Simulation summary

Crystal; Space group; Case; Method; Result
AgSeF5; Cc, #9; chlorine-for-fluorine substitution (Cl_F) (site 5 of 5), substituted fraction x = 1/20; HSE06; "computed largest gap near EF 4.389 eV; computed HOMO-LUMO energy gap ΔEHL 4.389 eV"
LaAl2C2; P-3m1, #164; -; PBEsol; "elastic modulus C33 283.5 GPa; elastic modulus C44 137.1 GPa; Voigt-Reuss-Hill Poisson ratio ν_VRH 0.180; polycrystalline longitudinal sound velocity 7.566 km s⁻¹; S-wave velocity of the polycrystalline material 4.728 km s⁻¹; ΘD (elastic) 646.8 K"
KLiCu2Cl4(001) surface; I222, #23; d_slab = 8.0 Å; HISS; ionization energy 6.98 eV
HfPdAgAl; F-43m; Ge substituting for Al, 1 in 8; PBEsol; density of states N(E) averaged over approximately EF ± 0.4 eV 0.371 states/eV per atom